{"compound": "trigonal Ga2 In1 P2 Sb1 (112̄0) surface", "space_group": "P3m1", "system": "6.1 Å thin film", "method": "DFT (PBEsol)", "ionization potential [eV]": 5.01}
{"compound": "indium(III) oxide", "system": "(0001)-oriented film, thickness t ≈ 10 Å", "method": "DFT (LDA)", "ionization potential [eV]": 7.05}